Calculated properties

- thermal (plasma-free) ALD of Ir on Ir(111), IrCl(CO)₃ + H₂O chemistry, doses: 10 Pa for 2 s then 100 Pa for 10 s, with 5 s purges: a mean-field microkinetic model on rev-vdW-DF2 (worse than guessing on published processes) (remark: this model missed its lab check; the model has no sink for the precursor's carbon, so any that stays limits growth; by-products leave only because the model's crowding weakens their binding; unlimited, CVD-like growth from an endless supply of gas) net Ir gain per ALD cycle at a substrate temperature of 300 °C 46 atoms/nm², net Ir gain per ALD cycle at a substrate temperature of 400 °C 2200 atoms/nm²
- thermal ALD of IrSi on Si-terminated IrSi(011) (axes b < a < c) from IrCl3, then Si2H6, doses: 10 Pa for 2 s then 100 Pa for 10 s, with 5 s purges: a mean-field microkinetic model on RPBE//rev-vdW-DF2 (worse than guessing on published processes) (remark: this model missed its lab check; growth from the precursor alone may be false; some by-products' volatility is assumed; saturation is unsure, as dense layers rebuild the surface; unlimited, CVD-like growth from an endless supply of gas, off the film's composition) net Ir gain per ALD cycle at a substrate temperature of 100 °C 0.82 atoms/nm², net Si gain per ALD cycle at a substrate temperature of 100 °C 0.00 atoms/nm², net Ir gain per ALD cycle at a substrate temperature of 200 °C 170 atoms/nm², net Si gain per ALD cycle at a substrate temperature of 200 °C 4.0 atoms/nm², net Ir gain per ALD cycle at a substrate temperature of 300 °C 9400 atoms/nm², net Si gain per ALD cycle at a substrate temperature of 300 °C 74 atoms/nm²